Formula, Symmetry, Case, Method, Remark, Result
Pt1 Rh1, P4/mmm, -, r2SCAN+rVV10, -, "density of electronic states g(E) within roughly 0.4 eV on either side of the Fermi level 1.521 states/eV per atom; mixing enthalpy (reference states: Pt and Rh, both in space group Fm-3m) -19.16 meV atom⁻¹"
Ag3 Al1, Pm-3m, -, GGA-PBEsol, doubtful, "density of electronic states g(E) within roughly 0.4 eV on either side of the Fermi level 0.293 states/eV per atom; G_Hill 33.65 GPa; E_VRH 92.29 GPa; isotropic Poisson ratio (VRH) 0.371; speed of sound (longitudinal, polycrystalline) 4.277 km s⁻¹; transverse wave speed c_T in a polycrystalline solid 1.936 km s⁻¹"
L12 zirconium trialuminide, -, -, LAK, doubtful, density of electronic states g(E) within roughly 0.4 eV on either side of the Fermi level 0.419 states/eV per atom
face-centered cubic rhodium, -, -, GGA-PBE, -, density of electronic states g(E) within roughly 0.4 eV on either side of the Fermi level 1.444 states/eV per atom
Y2ZnHg, Fm-3m, -, LDA, "doubtful: the average over energy may be far from the value at the Fermi level itself, and can even change the other way", density of electronic states g(E) within roughly 0.4 eV on either side of the Fermi level 0.957 states/eV per atom
Pd (palladium), Fm-3m, -, r2SCAN+rVV10, doubtful, density of electronic states g(E) within roughly 0.4 eV on either side of the Fermi level 1.566 states/eV per atom
Ta3Nb, Fm-3m, -, GGA-PBEsol, -, "density of electronic states g(E) within roughly 0.4 eV on either side of the Fermi level 1.299 states/eV per atom; G_Hill 61.67 GPa; E_VRH 168.1 GPa; highest Γ-point phonon frequency of the simulation cell 192.0 cm⁻¹; mixing enthalpy (reference states: Nb and Ta, both in space group Im-3m) 0.526 meV atom⁻¹; isotropic Poisson ratio (VRH) 0.362"
TiAl (titanium aluminide), P-6m2, 3:3 superlattice, GGA-PBEsol, -, density of electronic states g(E) within roughly 0.4 eV on either side of the Fermi level 0.907 states/eV per atom; directionally averaged bare plasma frequency 4.320 eV; in-plane Drude plasma frequency 4.646 eV; c-axis Drude plasma frequency 3.580 eV; direction-averaged ρλ 9.841 10⁻¹⁶ Ω m²; ab-plane ρ × λ 8.896 10⁻¹⁶ Ω m²
D022 tantalum trialuminide, -, -, LDA, -, density of electronic states g(E) within roughly 0.4 eV on either side of the Fermi level 0.190 states/eV per atom
hexagonal vanadium diboride, -, -, WC, -, density of electronic states g(E) within roughly 0.4 eV on either side of the Fermi level 0.377 states/eV per atom
face-centered cubic platinum, -, -, GGA-PBEsol, doubtful, density of electronic states g(E) within roughly 0.4 eV on either side of the Fermi level 1.499 states/eV per atom
IrPt, P4/mmm, -, GGA-PBE, -, "density of electronic states g(E) within roughly 0.4 eV on either side of the Fermi level 1.373 states/eV per atom; G_Hill 125.1 GPa; E_VRH 329.2 GPa; highest Γ-point phonon frequency of the simulation cell 185.5 cm⁻¹; mixing enthalpy (reference states: Pt and Ir, both in space group Fm-3m) 110.7 meV atom⁻¹; isotropic Poisson ratio (VRH) 0.316"
Cu1 Li3, Pm-3m, -, GGA-PBEsol, -, "density of electronic states g(E) within roughly 0.4 eV on either side of the Fermi level 0.376 states/eV per atom; G_Hill 12.36 GPa; E_VRH 32.33 GPa; highest Γ-point phonon frequency of the simulation cell 429.1 cm⁻¹; mixing enthalpy (reference states: Li and Cu, both in space group Fm-3m) 66.96 meV atom⁻¹; isotropic Poisson ratio (VRH) 0.308"
ordered Ba0.75Sr0.25, Fm-3m, -, GGA-PBEsol, -, "density of electronic states g(E) within roughly 0.4 eV on either side of the Fermi level 1.440 states/eV per atom; G_Hill 6.16 GPa; E_VRH 15.34 GPa; highest Γ-point phonon frequency of the simulation cell 85.15 cm⁻¹; mixing enthalpy (reference states: Ba and Sr, both in space group Im-3m) 3.794 meV atom⁻¹; isotropic Poisson ratio (VRH) 0.245"
B1 indium nitride, -, -, GGA-PBE, -, density of electronic states g(E) within roughly 0.4 eV on either side of the Fermi level 0.051 states/eV per atom
B6 Ti1 V2, R-3m, -, WC, -, density of electronic states g(E) within roughly 0.4 eV on either side of the Fermi level 0.345 states/eV per atom
In3 Sn1, I4/mmm, -, r²SCAN, "doubtful: the k-mesh, or the interpolation on it, may be too coarse", density of electronic states g(E) within roughly 0.4 eV on either side of the Fermi level 0.438 states/eV per atom
L12 titanium trialuminide, Pm-3m, -, LDA, -, density of electronic states g(E) within roughly 0.4 eV on either side of the Fermi level 0.540 states/eV per atom
Au1 Cu6 Pt1, Fm-3m, -, GGA-PBE, -, density of electronic states g(E) within roughly 0.4 eV on either side of the Fermi level 0.278 states/eV per atom; G_Hill 57.67 GPa; E_VRH 153.8 GPa; highest Γ-point phonon frequency of the simulation cell 229.8 cm⁻¹; formation energy referenced to the Pm-3m phases of AuCu3 and PtCu3 -10.62 meV atom⁻¹; isotropic Poisson ratio (VRH) 0.333
B2 ScCu, Pm-3m, -, rSCAN, -, density of electronic states g(E) within roughly 0.4 eV on either side of the Fermi level 0.717 states/eV per atom
B2 MgAg, Pm-3m, -, GGA-PBEsol, -, density of electronic states g(E) within roughly 0.4 eV on either side of the Fermi level 0.284 states/eV per atom; highest Γ-point phonon frequency of the simulation cell 255.3 cm⁻¹
B2 VRu, Pm-3m, -, GGA-PBEsol, doubtful, density of electronic states g(E) within roughly 0.4 eV on either side of the Fermi level 1.388 states/eV per atom
LuTiN2, P4/mmm, -, GGA-PBE, -, density of electronic states g(E) within roughly 0.4 eV on either side of the Fermi level 0.323 states/eV per atom; formation energy referenced to the Fm-3m phases of LuN and TiN 158.0 meV atom⁻¹
rock-salt HfN, Fm-3m, -, RPBE, -, density of electronic states g(E) within roughly 0.4 eV on either side of the Fermi level 0.291 states/eV per atom